crystal; space group; case; functional; result
Ga2AlPSb2; P3m1; -; PET-OMat-S (machine-learned potential); lowest optical phonon frequency at Γ (imaginary shown as negative) 41.63 cm⁻¹
FeNi2Te4; C2/m; (001) biaxial strain, ε∥ = +3%, ε⊥ = 0; CHGNet 0.3.0 (machine-learned potential); "strain energy 13.94 meV/atom; mean in-plane stress (negative in compression) 3.155 GPa"
CsK4CuO2Se; P4/mmm; +0.75% uniaxial strain parallel to [001]; r2SCAN+D3(BJ)-ATM; "lowest optical phonon frequency at Γ (imaginary shown as negative) 52.43 cm⁻¹; ⟨ε∞⟩ 3.206; directionally averaged long-wavelength refractive index 1.790"
Lu3AgO6; P-1; -; GGA-PBEsol; ΘD (elastic) 388.6 K